CaAgAsO₄ (space group #63) | DD-r²SCANH with spin-orbit coupling | E_g^dir − E_g (DD-r2SCANH): 0.91 eV
KGeAs (space group #186) | DD-r²SCANH with spin-orbit coupling | E_g^dir − E_g (DD-r2SCANH): 0.05 eV
cesium magnesium hydride (Cs₂MgH₄) (space group #139) | DD-r²SCANH with spin-orbit coupling | E_g^dir − E_g (DD-r2SCANH): 0.17 eV
Sr3O2(O2) (space group Cm) | DD-r²SCANH with spin-orbit coupling | E_g^dir − E_g (DD-r2SCANH): 0.03 eV
sodium lithium gallium telluride (NaLiGa₂Te₄) (space group #5) | DD-r²SCANH with spin-orbit coupling | E_g^dir − E_g (DD-r2SCANH): 0.00 eV
Rb₂BiS₂F (space group #164) | DD-r²SCANH with spin-orbit coupling | E_g^dir − E_g (DD-r2SCANH): 0.59 eV
barium strontium tantalum oxide (Ba₃SrTa₂O₉) (space group #176) | DD-r²SCANH with spin-orbit coupling | E_g^dir − E_g (DD-r2SCANH): 0.04 eV
NaAlSe2 (space group Pna21) | DD-r²SCANH with spin-orbit coupling | E_g^dir − E_g (DD-r2SCANH): 0.00 eV